First-principles data

We ran PBEsol on r²SCAN geometries on the model's only O atom bonded to three Zr and one Ti in the amorphous ZrO2 in a stack of TiN(001)/a-ZrO₂/TiN(001) (+5.2 O/nm²) (remark: atoms' shifts narrowly missed their lab check; one small model of the interface; the shift's zero is unsure by a few tenths of an eV) and found that its initial-state O 1s binding-energy shift (relative to the mean line 3 to 5.5 Å from the metal in the amorphous ZrO2) is 0.68 eV. When the Fᵢ–Cᵢ pair in diamond cubic Si (Fd-3m) (charge 0, spin 1/2, about Cs symmetry, nucleus: Si with 4 Si at 2.30 to 2.37 Å, 3.4 Å from the atom with the most spin, mean of 2 alike) is calculated with DD-PBE0 on HSE06 geometries (remark: sensitive to the k-mesh), the net spin within the atom's Voronoi cell is 0.044 electrons. When TiCl4 adsorbed on Si0.5Ge0.5(100)-(2×1), with one H on each dimer atom (coverage 0.82 per nm², intact) is calculated with r²SCAN+rVV10 (remark: not checked against measurements; one random arrangement of the alloy), the adsorption energy E_ads (negative = exothermic) is -0.40 eV. We ran scalar-relativistic MP2 on an isolated system of one neutral magnesium atom and one neutral xenon atom (lowest-energy state found, with respect to the isolated atoms) (remark: not checked against measurements) and found that its potential energy of interaction with the atoms 0.2 Å apart is 11287.4 eV, its potential energy of interaction with the atoms 0.25 Å apart is 6969.5 eV, its potential energy of interaction with the atoms 0.3 Å apart is 4646.9 eV, its potential energy of interaction with the atoms 0.35 Å apart is 3234.5 eV, its potential energy of interaction with the atoms 0.4 Å apart is 2290.4 eV and its potential energy of interaction with the atoms 0.45 Å apart is 1661.3 eV. When an ordered monolayer of the thiol C12H10S (R-SH → RS* + ½ H2, R = biphenyl-4-yl) on uncoated TiN(100) substrate (packing density 4.48 molecules/nm², 2 per supercell) is calculated with r²SCAN+rVV10 on rev-vdW-DF2 geometries (remark: not checked against measurements), the average reaction energy per adsorbate (uncoated surface and gas as reference, negative = favourable) is -1.88 eV and the WF of the uncoated surface is 2.78 eV. We ran PBEsol ΔSCF on r²SCAN+rVV10 geometries on a Cl atom (bonded to Zn of the surface) of reacted AlMe2Cl (split into C2H6Al (on O) and Cl (on Zn)) on hydroxyl-terminated wurtzite ZnO(0001) with bridging OH at a surface density of 5.6 nm⁻² (coverage 0.92 × 10¹⁴ cm⁻²) (remark: its lab check passed, but had no case like this; the slab has an unscreened polarization field; the slab's own field lowers the top's lines by roughly 0.2 eV against the substrate's; other products may be lower) and found that its EB(Cl 2p3/2) (adsorbate-free surface E_vac = 0, calibrated to one experimental line) is 201.64 eV. When the splitting of the Ge-Ge bond by H₃PO₄ under aqueous conditions in the GeH₂(GeH₃)-GeH₃ cluster representing germanium (3 additional explicit water molecules, 1 M etchant, direct pathway without adduct formation) is calculated with ωB97M-V/C-PCM//B3LYP-D4 (remark: this method missed its lab check; in ωB97M-V/SMD it lies below a neighboring minimum, so is no barrier from that side), the G_rel of the 2nd TS (H transfer, 25 °C, reference: reactants at infinite separation) is 158.1 kJ mol⁻¹. We ran r²SCAN+rVV10//rev-vdW-DF2 on the reaction CH3C(C)CH3* → CH3C(C)CH2* + H* on Al/Ni-terminated NiAl(110) (remark: not checked against measurements) and found that its ΔE of reaction with adsorbates at infinite separation is 0.26 eV. When the second transition state in the aqueous cleavage of the Si-Ge bond of Si(GeH3)(OH)2-GeH3 (a cluster model of SiGe) by HF2⁻ with NH4⁺ (3 further explicit waters, etchant at 1 mol/L, its parts already together, associative path; at this point: Si-Ge breaks) is calculated with B3LYP-D4/C-PCM, the internuclear distance of the scissile Si–Ge bond to the leaving group is 3.041 Å and the modulus of the imaginary frequency ωi is 95 cm-1. When gaseous SCl2 (name: sulfur dichloride) is calculated with PBE0-D3(BJ)//ωB97X-D3(BJ), the adiabatic ionization potential is 9.30 eV. We ran PBEsol on wurtzite Al₀.₇₅Sc₀.₂₅N with Mg on 6.25% of the cation sites and compensating vacancies on 2.08% of the N sites (zero stress, single Al₃₃Sc₁₂Mg₃N₄₇ SQS, homogeneous polarization switching via the nonpolar h-BN-like phase) and found that its Ps = ΔP/2 along the c axis is 106.3 μC/cm2. We ran B3LYP-D4/C-PCM on the third transition state in the aqueous cleavage of the B-N bond of B(OH)2-NHB(NH2)2 (a cluster model of boron nitride) by acid hydrolysis with H3O⁺ (3 further explicit waters, etchant at 1 mol/L, associative path; at this point: B-N breaks) and found that its internuclear distance of the scissile B–N bond to the leaving group is 1.913 Å and its modulus of the imaginary frequency ωi is 189 cm-1. When the aqueous oxidation of the Ge-Si bond of GeH-Si at a corner of a ten-atom cage cut from silicon and capped with H, as on a (111) face, with Si elsewhere (a cluster model of SiGe) by H2O2 (3 more waters included explicitly, 1 mol dm⁻³ etchant, oxidation proceeds stepwise) is calculated with ωB97M-V/C-PCM//B3LYP-D4 (remark: this method missed its lab check; in ωB97M-V/SMD it lies below a neighboring minimum, so is no barrier from that side), the free energy of TS1 with respect to the isolated reactants at 25 °C (Si–O formation with 2 H transfers) is 101.5 kJ mol⁻¹. We ran r²SCAN on r²SCAN+rVV10 geometries on intact adsorbed B2H6 on monoclinic HfO₂(-111) hydroxylated to 2.3 bridged and 2.3 terminal OH groups/nm² (coverage 0.76 × 10¹⁴ cm⁻²) (remark: at best metastable, as a reacted form is lower) and found that its E_vac(with adsorbate) − E_vac(without adsorbate) is -0.09 eV. We ran HSE06 ΔSCF on r²SCAN+rVV10 geometries on a surface O atom (bonded to 2 Ga, and to Ga of the adsorbate; 1.7 Å below the adsorbate-free surface's top heavy atom) beside the adsorbed product of the step O-H* + GaMe3 → O-GaMe2* + CH4 on hydroxylated β-Ga2O3(010), with 5.8 terminal OH and 5.8 bridging OH per nm² (coverage 0.73 per nm²) (remark: its lab check passed, but had no case like this; the product may have lower forms) and found that its EB(O 1s) (adsorbate-free surface E_vac = 0, calibrated to one experimental line) is 535.98 eV and its O 1s CLS relative to the substrate component is 0.22 eV. When one H2 molecule in Si₃₂C₁₆O₄₈H₃₂ model of organosilicate glass (SiCOH) in which one bridge in four is CH₂ (site of lowest insertion energy in one supercell, nearest atom of the unperturbed glass 2.73 Å from its center, tightest contact H–H 2.65 Å) is calculated with rev-vdW-DF2 on r²SCAN+rVV10 geometries (remark: not checked against measurements; the glass is a bond-switching model), the gas insertion energy E_ins (w.r.t. the free gas, negative for binding) is -0.13 eV. When Ti_Ga in zinc-blende GaAs (F-43m) (net spin moment: 1 μB for charge 0, 2 μB for charge -1) is calculated with DD-r²SCAN, the generalized coordinate change ΔQ, charge states 0/-1 is 1.25 amu^½ Å and the largest single-atom relaxation between charge states 0 and -1 is 0.04 Å. We ran RPBE//rev-vdW-DF2 on HF/C54-TiSi₂(131) (Si/Ti-terminated, axis convention a < b < c) (remark: the same calculation in rev-vdW-DF2 missed its lab check on binding energies) and found that its harmonic free energy of adsorption at 10 Pa and 200 °C is 0.50 eV, its harmonic free energy of adsorption at 10 Pa and 300 °C is 0.72 eV and its harmonic free energy of adsorption at 10 Pa and 400 °C is 0.93 eV. We ran ωB97M-V/SMD//B3LYP-D4 on the third intermediate in the aqueous cleavage of the Si-O bond of SiF3-OSiH3 (a cluster model of SiO2) by H3PO4 (3 further explicit waters, etchant at 1 mol/L, associative path; at this point: adduct) and found that its Wiberg bond index of the Si–O bond to the leaving group is 0.42, its net atomic charge of the silicon centre from intrinsic atomic orbitals is 1.96 e and its partial charge on the leaving oxygen from intrinsic atomic orbital analysis is -0.85 e. When the V_O–Mg_Zr pair in m-ZrO₂ (charge 0, on the O site with 3 Zr at 2.05 to 2.16 Å, atom: Zr with 6 O at 2.04 to 2.23 Å, 2.3 Å from the defect) is calculated with r²SCAN ΔSCF (remark: such values missed their lab check, which had only other elements), the binding-energy shift of the Zr 3d photoemission peak from its position in the defect-free material is 0.21 eV, the initial-state term of ΔEB(Zr 3d) (defective minus perfect crystal) is 0.22 eV and the final-state contribution to the Zr 3d core-level shift relative to the perfect crystal is -0.01 eV. When one Pt adatom on free-standing monolayer 1H-MoS₂ with three vacant S columns around one ring (at the first-order saddle point of the penetration path) is calculated with r²SCAN+rVV10, the d⊥ from the sheet mid-plane is 0.22 Å, the QB(Pt) is -0.86 e, the Hirshfeld-partitioned spin magnetization on Pt is 0.04 μ_B, the M_tot is 0 μ_B, the shortest Pt-Mo distance is 2.34 Å and the E_def of the sheet is 1.73 eV. When the gas-phase dissociative ionization e⁻ + HfF2(NMe2) → HfF(NMe2)⁺ + F + 2 e⁻ is calculated with PBE0-D3(BJ)//ωB97X-D3(BJ) (remark: not checked against measurements), the thermochemical threshold Eth(0 K) is 13.11 eV. We ran ωB97M-V/SMD//B3LYP-D4 on the aqueous cleavage of the Si-N bond of Si(NH2)(OH)2-NHSiH3 (a cluster model of silicon nitride) by HF2⁻ (3 further explicit waters, etchant at 1 mol/L, associative path) (remark: this method missed its lab check) and found that its relative Gibbs energy of the pre-reactive complex (25 °C, separated reactants as zero) is 8.7 kJ mol⁻¹, its activation free energy from the separated reactants to the first transition state (Si–F bond formation) at 25 °C is 26.0 kJ mol⁻¹, its G(first intermediate, adduct) − G(separated reactants) at 25 °C is -33.1 kJ mol⁻¹, its ΔG(IM2) relative to isolated reactants (adduct, T = 25 °C) is 28.5 kJ mol⁻¹, its relative Gibbs energy of intermediate 3 (adduct, 25 °C, separated reactants = 0) is 8.2 kJ mol⁻¹ and its fourth transition-state free energy with respect to infinitely separated reactants (silicon–nitrogen bond cleavage, 25 °C) is 15.3 kJ mol⁻¹. When aqueous-phase [Si(C₆H₅O₂)₂(OH)₂] (tetrahedral, singlet, ligand bound by 2 phenolic O, protonated at phenolic O ×2; ligand, in any protonation state: catecholate) is calculated with B3LYP-D4/C-PCM with no outer waters, the highest harmonic vibrational frequency is 3812 cm-1. We ran HSE06 (partly with r²SCAN force constants) + T-matrix and Boltzmann transport on Sb_Al in B3 AlAs (1×10²⁰ cm⁻³ of defects in the +2 charge state, neglecting phonon-carrier scattering) (remark: the same calculation in r2SCAN missed its lab check on dopants that give free carriers; the defect's scattering is probably a little low; from a small supercell, whose images affect the defect strongly) and found that its phonon thermal conductivity at 300 K with defect-induced force-constant changes but no mass difference is 65.4 W/(m K). When orthorhombic YTe₃ (Cmcm) (after r2SCAN structural relaxation, unit cell with a < c < b) is calculated with HSE06 (remark: without dispersion, so weakly bound layers or chains may lie too far apart), the Sharvin conductance per unit area through the (111) plane is 0.408 ×10¹⁵ S/m². We ran transition-state theory on HSE06-D3(BJ)//r²SCAN+rVV10 on the ligand transfer F* + SnCl4 → Cl* + SnFCl3, which hands Cl to a top Al atom (originally bonded to 2 O and 2 F) on amorphous Al2O3 with 7.2 F per nm² (1.11 nm² cell) (remark: r2SCAN+rVV10 missed its lab check on barriers; a higher saddle may lie on the way; a lower path may exist; one patch of a glass that a learned potential made; the products lie above the transition state; the surface is metastable, as it has a lower form) and found that its common logarithm of the reaction frequency per free site in s⁻¹ at 150 °C, gas supplied at 1 Torr is -1.4, its common logarithm of the reaction frequency per free site in s⁻¹ at 250 °C, gas supplied at 1 Torr is -1.2, its common logarithm of the reaction frequency per free site in s⁻¹ at 350 °C, gas supplied at 1 Torr is -1.0, its log10 of the kinetic constant in s⁻¹ for the adsorbed molecule passing over the barrier at 150 °C is 2.3, its log10 of the kinetic constant in s⁻¹ for the adsorbed molecule passing over the barrier at 250 °C is 4.1 and its log10 of the kinetic constant in s⁻¹ for the adsorbed molecule passing over the barrier at 350 °C is 5.3. When non-defect Ga-O bond near the interface of a-InGa₃Zn₂O₈ covered by a-HfO₂ (1.6 Å into the amorphous InGa3Zn2O8 from interface 2, total charge 0, reaction: among the atoms of Ga-O + H2, a step that breaks Ga-O, In-O, In-O, Hf-O, Hf-H and H-H and forms In-H, O-Hf and O-H) is calculated with r²SCAN + harmonic transition-state theory (remark: one path at one site in one model; a more direct path may be much lower; the reactants have a lower arrangement; only H's modes are counted; no tunnelling; not checked against measurements), the forward H/D kinetic isotope effect at 125 °C is 2.2 and the forward H/D kinetic isotope effect at 400 °C is 2.0. When a Ge dangling bond (backed by two Ge and one O) with P in place of the Ge near the interface of Al2O3 on Ge(001) (top interface Al₂O₃/Ge(001), no. 1, 0.8 Å on the Ge side) is calculated with HISS (remark: one site in one model; shallow levels aren't counted), the single stable charge state over the full range of EF in the Ge gap is 0.00 e. When the Rh/TiN/Rh trilayer of fcc Rh(111) and N-terminated rock-salt TiN(111), 7 atomic planes thick (films in order from the bottom, supercell of 9/7/9 surface cells, strained ≤ 1.2% to match, close-packed rows of each film at 19° then 19° to those of the film below, lower and upper leads as twin variants) is calculated with LAK + Landauer transport (remark: the same calculation in r2SCAN missed its lab check on sharp joins of pure metals; an idealized interface), the area-specific resistance is 2.30 fΩ m², the average electron reflection coefficient is 83.7 % and the area-normalised Landauer conductance, G/A is 0.3642 ×10¹⁵ S/m². When the gas-phase dissociation nPr⁺ (rearranged) → C2H5⁺ + CH2 (parent molecule: propyl radical) is calculated with ωB97M-V//ωB97X-D3(BJ) (remark: not checked against measurements), the dissociation energy at 0 K is 5.10 eV. We ran r2SCAN on an O atom (bonded to 1 Ga and 3 Zn; 3.21 Å from the defect) at interstitial H (charge -1; as H on metal; nearest metals Zn at 1.7 Å, Zn at 1.7 Å, Ga at 2.6 Å, Zn at 2.7 Å and Ga at 3.0 Å) in amorphous InGaZnO_x (In/Ga/Zn molar ratio 1/3/6) (remark: not checked against measurements; a learned potential made the glass; usually not the lowest form at this charge; without the cell's charged background, about 0.2 eV higher per unit of positive charge; with the core hole its sign may differ) and found that its initial-state oxygen 1s core-electron binding energy minus its mean value in the film without defects is -0.04 eV and its change in the atom's initial-state O 1s binding energy on introducing the defect is -0.07 eV.